Simulation summary

r²SCAN run on amorphous InGaZnO₄ generated with a cooling rate of 270 K/ps, Zn atom (neighbours O at 1.83, 1.86 and 2.00 Å; nearest metal Ga at 3.02 Å; 4.0 Å from the defect) at an O vacancy (charge +1; the missing O was bonded to 1 Ga and 2 Zn; nearest metals Ga at 1.6 Å, Zn at 2.0 Å, Zn at 2.4 Å, Ga at 2.7 Å and Ga at 2.7 Å) (remark: not checked against measurements; a learned potential made the glass; the isotropic part lacks core polarization; this form is never the stable one in HSE06) finished: a_iso(⁶⁷Zn) = 23.6 MHz, smallest-magnitude principal component of the zinc-67 hyperfine interaction = 23.1 MHz, ⁶⁷Zn hyperfine principal value (intermediate in magnitude) = 23.4 MHz, largest-magnitude principal component of the zinc-67 hyperfine interaction = 24.2 MHz